Calculated properties

formula	symmetry	system	method	remark	result
YTaO4	Pmn21	(100) surface, 3.5 Å film	r²SCAN	-	surface energy σ 0.77 J m-2
ReTl2Cl2Br4	C2/m, no. 12	(001) face, film 11.8 angstroms in thickness	HLE16	not the ground state	highest spin magnetic moment among all atomic sites 2.539 μB
NiCeAs	P-6m2, no. 187	substitutional Si on the As site, substitution level 1/8	r²SCAN	doubtful: it includes the strain energy of another functional's geometry	substitution energy E_sub 1.05 eV
AlWO4	C2/m, no. 12	substitutional Na on the Al site, substitution level 1/6	r²SCAN	doubtful	substitution energy E_sub 3.64 eV
Hf3Zr5C2N2	C2	-	r²SCAN	-	mean Zr–neighbor distance (3 nearest neighbors) 2.283 Å; mean Hf–neighbor distance (3 nearest neighbors) 2.250 Å
PbMn2I6	C2/m	-	LDA	-	net magnetization 1.11 μ_B/atom
Sn2InMg7	I4/mmm, no. 139	neutral Sn vacancy, vs. pure elements, 30 atoms/cell	r²SCAN	-	formation energy E_f 2.15 eV
Ti5GeSi2	Fmmm	neutral Ge-on-Ti antisite (14-fold site), 32-atom cell, from the pure elements	r2SCAN+SOC	doubtful: it includes the strain energy of another functional's geometry	formation energy E_f 1.97 eV
Bi2Y6SbO6	Fmmm, no. 69	-	GGA-PBEsol	doubtful: it relaxed to a cell whose proportions differ from the given one's by over 8%	average DOS within approximately ±0.4 eV of the Fermi level 0.140 states/eV per atom; ΔH_mix relative to Y2BiO2 (I4/mmm) and Y2SbO2 (I4/mmm) 0.427 meV atom⁻¹
Ni2CoSr	R-3m, no. 166	-	mBEEF	-	average DOS within approximately ±0.2 eV of the Fermi level 0.800 states/eV per atom; mean carrier speed at the Fermi energy 3.907 10⁵ m/s; spin polarization near the Fermi level -54.69 %; highest spin magnetic moment among all atomic sites 1.856 μB
In2Po5	C2/m	sheet, 1 layer	r2SCAN+D4	-	cleaving energy 0.28 J m-2
FeRu3Sc4	I4/mmm, no. 139	(100) face, film 8.9 angstroms in thickness	GGA-PBEsol	-	surface energy σ 1.99 J m-2